DFT results

BaMg2Si2 (space group No. 139), point defect La_Ba, 1 out of 5 by r2SCAN → lattice constant a 4.595 Å, lattice constant c 11.09 Å, mean distance from the doped site to its 16 nearest neighbours 3.501 Å, change in volume per atom -1.823 %
AgCoCu(100) (space group No. 12), t_film = 11.9 Å by PBEsol → density of states within about 0.2 eV of the Fermi level 0.800 states/eV per atom, spin polarisation near the Fermi level -61.10 %, largest spin moment on one atom 1.818 μB
BeTe8Zn7 (space group No. 38), point defect Ga_Zn (site 2 of 4), 1 out of 14 by LDA → computed widest gap near the Fermi level 0.582 eV, computed gap between filled and empty levels 0.000 eV
HfS3SeSn (space group No. 2), point defect As_S (site 1 of 3), 1 out of 12 by HSE06+D3(BJ) → computed widest gap near the Fermi level 0.628 eV, computed gap between filled and empty levels 0.000 eV, net spin moment of the cell 1 μB, largest spin moment on one atom 0.393 μB
La6AuAg2 (space group P-3m1), (10-11) surface, 8.5 Å film by MS1 → work function 2.53 eV
Fe2GeMn, thin (110)-oriented layer, ca. 8 Å thick, outermost iron exchanged for ruthenium by r2SCAN (remark: doubtful) → net moment 1.56 μB per atom
AgNi3Sn3(010) (space group No. 8), t_film = 8.2 Å by r2SCAN+rVV10 (remark: doubtful: it includes the strain energy of another functional's geometry) → surface energy 1.30 J/m²
AsHLi2Sr(100) (space group No. 63), t_film = 6.3 Å by HSE06 → distance between the film's outermost nuclei 4.443 Å, shortest distance between two atoms 1.805 Å
F6SrZn2 (space group No. 162) by HSE06 (remark: doubtful) → hole mass (harmonic mean over directions) 4.576 m_e
YNi4Sn6 (space group I-42m), (001) surface, 9.3 Å film by HSE06 → computed band gap 0.00 eV
Se2Ta5 (space group No. 139), 2D sheet, 1L by r2SCAN+D3(BJ) → density of states within about 0.2 eV of the Fermi level 0.621 states/eV per atom
AgO8W2Y (space group No. 12), neutral point defect Ag_W (4-fold site), 24-atom supercell by PBEsol → computed widest gap near the Fermi level 1.787 eV, computed gap between filled and empty levels 0.000 eV
D022 Pd3Ta, point defect Y_Pd (site 2 of 2), 1 out of 27 by r2SCAN → substitution energy 1.90 eV
silver antimony telluride (space group No. 164), neutral point defect Te_Ag (site 1 of 2), pure-element reservoirs, 36-atom supercell by optB88-vdW (remark: doubtful: it includes the strain energy of another functional's geometry) → defect formation energy -0.03 eV
Au8Pd3 (space group No. 12) by r2SCAN → lattice constant a 9.025 Å, lattice constant b 4.085 Å, lattice constant c 10.37 Å
CdLi2S4Si (space group No. 82), point defect In_Si, 1 out of 4 by AM05 (remark: doubtful: it includes the strain energy of another functional's geometry) → substitution energy 2.32 eV
BTO(001) (space group No. 12), t_film = 12.1 Å by r2SCAN+D3(BJ)-ATM → computed smallest direct gap 3.889 eV [measured: bulk BaTiO3 (P4mm): smallest direct gap = 3.05 eV (298 K, optical absorption)]
LaVO3 (space group Pnma) by HSE06 (remark: not the ground state) → net moment 0.40 μB per atom
Ga2MgPtSr(100) (space group No. 44), t_film = 4.4 Å by r2SCAN+SOC (remark: doubtful) → density of states within about 0.2 eV of the Fermi level 0.568 states/eV per atom
FeIr2Pd (space group No. 166) by TM → net moment 0.60 μB per atom
Al2Ni3Zn(110) (space group No. 123), t_film = 8.1 Å by HISS → computed band gap 0.00 eV
Hf5NbRh4 (space group P4/mmm), (110) surface, 9.3 Å film by r2SCAN+SOC → computed band gap 0.00 eV
Ti3Pd3Ge2Si (space group P-62m), (10-10) surface, 22.6 Å film by r2SCAN → density of states within about 0.2 eV of the Fermi level 0.610 states/eV per atom
rhenium ditelluride(001) (space group No. 205), t_film = 9.8 Å by PBEsol → surface energy 0.68 J/m²
Pt2Pd2Ni5 (space group C2/m), (001) surface, 11.0 Å film by optPBE-vdW → computed band gap 0.00 eV
Au7Cu2 (space group No. 189) by vdW-DF-cx → computed band gap 0.00 eV
Nb2S11SeTa2 (space group No. 6) by LDA → computed band gap 0.00 eV
Mo3Ta5 (space group No. 107), substitutional vanadium on the Ta site (site 1 of 4), 1 out of 20 by PBEsol → density of states within about 0.4 eV of the Fermi level 0.882 states/eV per atom
Hf3N7Zr4 (space group No. 146), point defect S_N (site 2 of 3), 1 out of 14 by r2SCAN → lattice constant a 8.626 Å, lattice constant c 7.997 Å, mean distance from the doped site to its 6 nearest neighbours 2.484 Å, change in volume per atom 3.395 %
Cs2H6MnNa(11-20) (space group No. 164), t_film = 9.3 Å by r2SCAN+rVV10 → electron affinity 1.51 eV
Ti3Ta (space group Imm2) by r2SCAN+D3(BJ)-ATM+SOC → density of states within about 0.2 eV of the Fermi level 1.140 states/eV per atom, mean Fermi velocity 2.845 10⁵ m/s
BrFOSn2 (space group No. 67) by PBEsol → hole mass (harmonic mean over directions) 1.347 m_e, shear modulus (Hill average) 17.45 GPa, Young's modulus (Hill average) 46.18 GPa, Poisson's ratio (Hill average) 0.323, longitudinal speed of sound in a polycrystal 3.354 km/s